Li₂CuAgS₂ (#115) by DFT-HSE06 (remark: doubtful: it includes the strain energy of another functional's geometry) -> energy of mixing from LiCuS and LiAgS in the P42/mmc structure 6.343 meV/atom